Simulation summary

We ran r2SCAN+rVV10//rev-vdW-DF2 on CHCCH2O adsorbed on Co(0001) (remark: the same calculation in rev-vdW-DF2 missed its lab check) and found that its formation energy E_f with respect to gaseous CH4, H2O and H2 is 3.21 eV.

When SiCl2CH3 adsorption on Ru/Si-terminated CsCl-type RuSi(110) is calculated with r2SCAN+rVV10//rev-vdW-DF2 (remark: the same calculation in rev-vdW-DF2 missed its lab check), the ΔE_f [CH4(g)/SiH4(g)/HCl(g)/H2(g) reference] is -3.05 eV.

When MoO(OH)/MoSi2(110) (tetragonal phase, Mo/Si-terminated) is calculated with r2SCAN+rVV10//rev-vdW-DF2 (remark: the same calculation in rev-vdW-DF2 missed its lab check), the E_form (ref. Mo(s), H2O(g), H2(g)) is -1.34 eV.

When N on O's site in amorphous In-Ga-Zn oxide (In:Ga:Zn = 1:3:2) (at an O site originally bonded to Ga at 1.85 Å, In at 2.06 Å, In at 2.12 Å, Zn at 2.47 Å, Fermi level at the conduction band minimum, against ½N2 and ½O2) is calculated with HISS (remark: a learned potential made the glass; not checked against measurements, and a related check on crystals missed; one site in one model), the defect formation energy E^f[X^q] for q = +1 is 7.20 eV and the defect formation energy E^f[X^q] for q = -1 is 3.41 eV.